Simulation summary

DFT (PBEsol) predicts that neutral Na_{Zn} in ZnNaSeH [R-3m] (32 atoms per supercell, pure elements as reference) has a formation enthalpy of 1.42 eV.